{"formula": "In3AsSb2(10-10) surface", "sg": "P-3m1", "case": "7.1 Å slab", "xc": "PBEsol", "remark": "doubtful", "average DOS within approximately ±0.2 eV of the Fermi level [states/eV per atom]": 0.376}
{"formula": "In2NAs", "sg": "Pmn21", "case": "(100) surface, 3.9 Å film", "xc": "PBE+D3(BJ)", "E_vac − E_CBM [eV]": 3.60}